Calculated properties

Within r²SCAN+rVV10, C$_{13}$H$_{24}$ClNO in #2 is found to have a carbon 2p occupation number per atom of 3.0, a mean energy of the filled carbon 2p states measured from the valence band edge of -4.45 eV, a hydrogen 1s occupation number per atom of 0.7, a mean energy of the filled hydrogen 1s states measured from the valence band edge of -4.92 eV, an oxygen 2p occupation number per atom of 5.0 and a mean energy of the filled oxygen 2p states measured from the valence band edge of -2.89 eV.